crystal	space group	case	theory	remark	result
low-density a-InGaZnO₄ (ρ = 5.53 g/cm³)	-	H atom (of a hydroxyl; nearest O at 0.972 and 2.63 Å; its O has Zn at 2.02 Å (which has 4 O), Zn at 2.06 Å (4 O), Zn at 2.10 Å (4 O)) at interstitial H (charge -1; as a hydroxyl; nearest metals Zn at 2.4 Å, Zn at 2.5 Å, Zn at 2.6 Å, In at 3.3 Å and Ga at 3.4 Å)	HSE06 on r2SCAN geometries	such values missed their lab check, which had only other elements; a learned potential made the glass; it may ionize in a larger cell; metals trap two of the electrons, and in HSE06 such forms are almost never as stable as charge +1; includes a lasting rearrangement of the glass	quadrupolar coupling C_Q(²H) 0.284 MHz; asymmetry parameter η of the electric field gradient tensor 0.02
gaseous MoF3(NH2)	-	name: amidotrifluoromolybdenum	r2SCAN-D4//ωB97X-D3(BJ)	the singlet is spin-contaminated, so the true gap may differ much	electronic energy of the singlet state with respect to the triplet state 0.27 eV
Si-O bond-breaking step in wet etching of low-k SiCOH (modeled by the Si(CH₃)(OH)₂-OSiH₃ cluster) by H₂SO₄ in water	-	3 more waters included explicitly, 1 mol dm⁻³ etchant with its components already associated, proceeds associatively, not by the lowest path found	r2SCAN-D4/SMD//B3LYP-D4	this method missed its lab check	effective activation Gibbs energy at 25 °C (maximum rise above the lowest preceding minimum, reactants included) 78.7 kJ/mol
an isolated pair of neutral V and Ag atoms	-	lowest electronic state found, relative to the separate atoms	scalar-relativistic r2SCAN	not checked against measurements; r2SCAN's free V atom has a configuration that isn't the lowest in CCSD(T)	interatomic potential energy U(r) at r = 1.5 Å 13.70 eV; interatomic potential energy U(r) at r = 1.6 Å 8.584 eV; interatomic potential energy U(r) at r = 1.8 Å 2.904 eV; interatomic potential energy U(r) at r = 2 Å 0.230 eV; interatomic potential energy U(r) at r = 2.2 Å -0.998 eV; interatomic potential energy U(r) at r = 2.4 Å -1.473 eV
3-layer stack of BN in Ab Bc Ca stacking	-	notation starts at the bottom, capitals mark anions, charge added by symmetric dual gating, carriers thermalized at 300 K, structure kept fixed	r2SCAN+rVV10	not checked against measurements; rough if the carriers fill a light pocket	electron chemical potential referenced to the valence band maximum (VBM) at a hole density p_2D = 3×10¹³ cm⁻² 2 meV; electron chemical potential referenced to the valence band maximum (VBM) at a hole density p_2D = 1×10¹³ cm⁻² 29 meV; electron chemical potential referenced to the valence band maximum (VBM) at a hole density p_2D = 0.3×10¹³ cm⁻² 56 meV
bare Mo(110)	-	ordered monolayer of the carboxylic acid C11H5F17O2 (R-COOH → RCOO* + ½ H2, R = 1H,1H,2H,2H-perfluorodecyl)	optB88-vdW on rev-vdW-DF2 geometries	this kind of calculation missed its lab check; at one density or more, a carboxylate has bent over, and binds through its carbon too	surface coverage that minimizes the energy per molecule (out of 2.38, 2.86 and 3.58) 2.38 molecules/nm²
reaction IrCl(CO)3(g) + 3/2 SiH2Cl2(g) → IrSi(s) + 1/2 SiCl2(g) + 3 CO(g) + 3 HCl(g)	-	-	CCSD(T) with measured sublimation enthalpies and rev-vdW-DF2's formation energy of the solid	-	ΔH_rxn(298 K) 2.02 eV
one Sr atom on a free-standing pristine PtS₂ monolayer with the octahedral 1T structure	-	in its most strongly bound position	r2SCAN+rVV10	-	perpendicular distance from the mid-plane of the sheet 2.95 Å; Bader charge of Sr 1.55 e; atomic moment of strontium by Hirshfeld analysis 0.00 μB; total magnetic moment 0 μB; shortest Sr–S interatomic distance 2.75 Å; shortest Sr–Pt interatomic distance 3.03 Å
GaF₃(01-12) (6-fold coordinated site)	-	reaction Ga* + F* + Hacac(g) → Ga(acac)* + HF(g) at a top Ga atom (originally bonded to 6 F), cell area 2.01 nm²	r2SCAN+rVV10	not checked against measurements	ΔE of ligand uptake -1.24 eV
wurtzite AlN with 4.17% In on the cation sublattice	-	zero external stress, random alloy modelled by one Al₄₆In₂N₄₈ SQS, no domain walls	HSE06	not checked against measurements	piezoelectric coefficient e33 1.49 C/m²; piezoelectric coefficient e31 -0.60 C/m²; piezoelectric coefficient e15 -0.33 C/m²; effective thin-film piezoelectric coefficient e31,f -1.03 C/m²
amorphous In-Ga-Zn-O (In:Ga:Zn = 1:2:1)	-	O vacancy (charge +2)	r2SCAN	not checked against measurements; a learned potential made the glass; without the cell's charged background, about 0.2 eV higher per unit of positive charge; with the core hole its sign may differ; some sites include a lasting rearrangement of the glass	initial-state O 1s binding energy shift (averaged over O atoms within 4 Å of the defect, relative to the same atoms in the defect-free structure, mean of 16 sites) 0.15 eV; initial-state O 1s core-electron binding energy shift (ΔCEBE) from the same atoms in the defect-free host, averaged over O within 4 Å of the defect, minimum of 16 sites sampled -0.02 eV; initial-state chemical shift of the O 1s binding energy (average for neighbouring O atoms up to 4 Å from the defect, relative to their own defect-free values, upper end of the range over 16 sites) 0.35 eV
wurtzite ZnO	-	C dopant on an O site, spin-1/2 center with charge -1 and roughly C1 symmetry	DD-PBE0 on HSE06 geometries	-	total carbon spin population 0.62 electrons; total oxygen spin population 0.15 electrons; total zinc spin population 0.22 electrons
TaN	P-6m2, no. 187	structure type WC, shear plane (0001), shear direction [2-1-10], other σ_ij = 0	r2SCAN	past the first instability in r2SCAN	shear component of the Cauchy stress at an imposed shear strain of 17.5% 35.5 GPa; shear component of the Cauchy stress at an imposed shear strain of 21% 38.7 GPa; shear component of the Cauchy stress at an imposed shear strain of 24.5% 40.4 GPa; shear component of the Cauchy stress at an imposed shear strain of 28% 39.8 GPa; shear component of the Cauchy stress at an imposed shear strain of 31.5% 36.8 GPa
the gas-phase reaction SiH3(CF3) → SiH3 + CF3	-	-	CCSD(T)//PBE0-D3(BJ)	-	bond-breaking enthalpy at 298 K 354.3 kJ/mol
amorphous SiO2 with one OH group to six Si (modelled as Si36O75H6)	-	reaction Si-O + NH3 → Si-NH2 + H-O of one molecule with one Si-O bond, at one 1.64 Å bond picked for a low transition state, with the attacked Si bonded to 4 O, and the leaving O to 2 Si at an angle of 120° to the bond	r2SCAN+rVV10	barely checked against measurements; the glass is a bond-switching model; probably about 0.2 eV too low, to judge by coupled cluster on molecules	E_TS (vs. free gas + empty glass) 0.31 eV; activation energy relative to the molecule's lowest-energy state next to the bond 0.90 eV
near-interfacial V_O in an amorphous Al₂O₃/SiO₂ bilayer, both layers amorphous	-	6.1 Å into the amorphous SiO2 from interface 1, total charge 0, reaction: among the atoms of Si-Si + H2, a step that breaks H-H and forms Si-H and Si-H	HSE06	one path at one site in one model; a more direct path may be much lower; may include a change elsewhere in the stack; not checked against measurements	energy barrier from the initial state to the transition state 1.02 eV; reverse reaction barrier 4.02 eV
zinc-blende InAs	F-43m, no. 216	Si interstitial defect, charge state +2, free-carrier scattering neglected	HSE06 (partly with r2SCAN force constants) + T-matrix and Boltzmann transport	the same calculation in r2SCAN missed its lab check on dopants that give free carriers; the defect's scattering is probably a little low	defect concentration giving Δκ_L/κ_L,0 = −10% at 300 K 1.3e+19 cm⁻³; defect concentration giving Δκ_L/κ_L,0 = −50% at 300 K 2.7e+20 cm⁻³
Pca2_1 ZrO₂ (010) slab in vacuum (6 cation layers)	-	polar axis: c, in-plane lattice: relaxed, reference area: as cut, adsorbates: none	one-shot HSE06 on r2SCAN+rVV10 orbitals and geometries	this method missed its lab check; the k-mesh can miss a band edge	mean bulk-based ionization potential (IP) of the top and bottom surfaces 8.52 eV
reaction Ru(CH2CHCHCH2)(PhEt)(g) + 8 H2(g) → Ru(s) + 4 C2H4(g) + 4 CH4(g)	-	PhEt: ethylbenzene	rev-vdW-DF2	this method missed its lab check, putting depositions too far uphill	reaction energy from total electronic energies -3.66 eV; reaction free energy at 200 °C with each gas at 1 bar -2.96 eV; reaction free energy at 300 °C with each gas at 1 bar -3.03 eV; reaction free energy at 400 °C with each gas at 1 bar -3.06 eV
aqueous complexation equilibrium Cu(C₃H₄N₂)(H₂O)₂⁺ + C₃H₄N₂ = Cu(C₃H₄N₂)₂⁺ + 2 H₂O	-	ligand, in any protonation state: imidazole	ωB97M-V/SMD//B3LYP-D4 with 12 explicit outer waters	this method missed its lab check; the method's mean absolute error on like measurements is 1.8 log units; a structure keeps a stray imaginary mode	log₁₀ K_bind (25 °C) 5.5; Δ_rG⦵(25 °C) -31.6 kJ/mol
Mn substituting for one Ta atom at a depth of 2.2 Å in Ta(110)	-	-	rev-vdW-DF2	this method missed its lab check on pure metals; a lower magnetic state may have been missed; reference state: a lower magnetic state may have been missed	E_seg (vs. equivalent site 4.6 Å deep, negative when this site is preferred) 0.11 eV
clean Ru(0001) vs. SiOCH modelled as methylated a-SiO₂ with 2.8 Si-CH₃/nm² and 1.4 OH/nm²	-	initial uptake of bis(ethylcyclopentadienyl)ruthenium after the inhibitor N,N-dimethylaniline (100 Pa; a full layer wherever it stays), precursor partial pressure 10 Pa	transition-state theory on rev-vdW-DF2//r2SCAN+rVV10 (no better than guessing on published processes)	this method missed its lab check on sticking probabilities; first steps on ideal surfaces, not a film's selectivity; one patch of a glass that a learned potential made; the slab may have a lower form; this approach missed its lab check on selectivity; uptake on Ru(0001) is rough; uptake on SiOCH may be too high	log10(R_Ru(0001)/R_SiOCH) for uptake at 250 °C 5.9; log10(R_Ru(0001)/R_SiOCH) for uptake at 350 °C 4.2
the gas-phase dissociation HMe-amd → Me-amd + H	-	parent molecule: N,N'-dimethylacetamidine	ωB97M-V//ωB97X-D3(BJ)	not checked against measurements	bond strength (BDE, 0 K) 4.03 eV
bare m-HfO₂(-111) surface	-	one impact of a neutral 25 eV Ar atom, incident along the normal, on a line that passes 0.83 Å from O 1.0 Å below the top and 1.46 Å from Hf 1.5 Å below the top, slab at 0 K	r2SCAN molecular dynamics	one trajectory, not a mean	total kinetic energy of the atoms remaining at the end of the 229 fs trajectory 8.90 eV; potential energy change at the end of the simulation (229 fs) 11.04 eV; accumulated damping loss E_damp to the surrounding solid at the last time step (t = 229 fs) 3.38 eV
amorphous Ga-Zn-O with Ga:Zn = 5:1	-	O atom (bonded to 3 Ga at 1.88 to 1.97 Å), melt-quench model no. 1, without defects	r2SCAN with semicore states	such values missed their lab check; a learned potential made the glass	¹⁷O NMR quadrupolar coupling parameter C_Q 4.91 MHz
F_O defect in a-In-Ga-Zn-O with a cation ratio of In:Ga:Zn = 5:1:6	-	O site with nearest neighbors before doping at 1.94, 1.97, 2.03 Å (Zn) and 2.10 Å (In), E_C − E_F = 0, energies referred to ½F₂ and ½O₂	DD-PBE0	a learned potential made the glass; not checked against measurements; one site in one model	E_form, charge state +1 -1.22 eV
XeF₂ on β-Si₃N₄(0001) with surface coverages of 6.0 NH₂/nm² and 6.0 NH/nm²	-	coverage 0.67 per nm², reacted: split into Xe (unbound), F (unbound) and F (on Si), 2 Xe-F bonds opened	RPBE-D3//r2SCAN+rVV10	not checked against measurements	reactive chemisorption energy, gas-phase reference (negative = exothermic) -2.73 eV
TiBr adsorbed on Al-terminated γ-TiAl(110)	-	-	optB88-vdW//rev-vdW-DF2	the same calculation in rev-vdW-DF2 missed its lab check	reaction energy of formation from solid titanium, gaseous HBr and gaseous H₂ -1.81 eV
gas-phase reaction MoOI3 → MoI3 + O	-	-	CCSD(T)//PBE0-D3(BJ)	not checked against measurements	reaction enthalpy at 298 K 599.3 kJ/mol
4H-polytype SiC, (0001) surface with bilayer steps, remaining dangling bonds terminated by H	-	reaction CH3* + H* → CH2* + H2(g) (elimination from an adsorbed fragment; the group's H leaves with the other site's H) at an atom of a step's edge and the lower terrace's nearest (C-CH3 and Si-H), surface supercell of 2.62 nm²	transition-state theory on r2SCAN+rVV10	not checked against measurements	log10 k (k in s⁻¹) at 1100 °C 1.0; log10 k (k in s⁻¹) at 1350 °C 2.9; log10 k (k in s⁻¹) at 1600 °C 4.3
NH3 adsorbed on AlN(10-10), with one OH on each top Al and one H on each top N	-	coverage 1.08 per nm², intact	ωB97M-V//r2SCAN+rVV10	not checked against measurements; the surface is metastable, as it has a lower form	adsorption energy, negative when adsorption is favourable -0.45 eV
isolated Pt atom on defective free-standing ML 1H-MoS₂ (one V_S, upper S sublayer)	-	-	r2SCAN+rVV10	not checked against measurements; assumes that the spin changes freely	permeation barrier through the sheet from the upper side, relative to the adsorption site where the atom lands 5.72 eV; activation energy for passing through the sheet from below, starting from the landing site 3.01 eV